Calculated properties

r2SCAN meta-GGA predicts that a Zn atom (neighbours O at 1.90, 1.92, 1.95 and 2.12 Å; nearest metal Zn at 2.82 Å; 2.53 Å from the defect) at interstitial H (charge +1; as a hydroxyl; nearest metals Zn at 2.4 Å, Zn at 2.5 Å, In at 2.6 Å, Ga at 2.9 Å and In at 3.0 Å) in melt-quenched amorphous InGaZnO4 (quench rate 3 K/ps) (remark: such values missed their lab check; a learned potential made the glass; includes a lasting rearrangement of the glass) has a quadrupole coupling C_Q of ⁶⁷Zn of 26.1 MHz and a field-gradient asymmetry η of 0.49.